Simulation summary

rock-salt MnN, Ag_Mn center, 1 of 16 replaced / SCAN+rVV10 (remark: not the ground state) / average DOS within approximately ±0.4 eV of the Fermi level 0.358 states/eV per atom / spin polarisation of the electronic states near the Fermi level 46.33 % / total magnetization of the cell 55.5 Bohr magnetons / highest spin magnetic moment among all atomic sites 3.680 Bohr magnetons
Ta₃Pd₇Au₂ in No. 139, W_Ta center (next to 12 Pd), 1 of 6 replaced / hybrid DFT (HSE06) / average DOS within approximately ±0.4 eV of the Fermi level 0.412 states/eV per atom
Sc₃Ge₄ in No. 63, Ge_Sc⁰ center (8-fold site), cell size N_atoms = 42 / HSE12s / average DOS within approximately ±0.4 eV of the Fermi level 0.298 states/eV per atom
TaMoS₃Te in No. 10, Sb_Mo center, 1 of 4 replaced / vdW-DF / average DOS within approximately ±0.4 eV of the Fermi level 0.470 states/eV per atom